First-principles data

Calculations on KO8S2V in R-3 with r2SCAN+U yield a mean Bader atomic volume of potassium of 20.5 Å3, a mean Bader atomic volume of vanadium of 7.9 Å3, a mean Bader atomic volume of sulfur of 3.5 Å3 and a mean Bader atomic volume of oxygen of 15.3 Å3. With r2SCAN meta-GGA, we obtain for AgAs3O12Ti2 in R-3c an atomic volume of 14.3 Å³ per atom.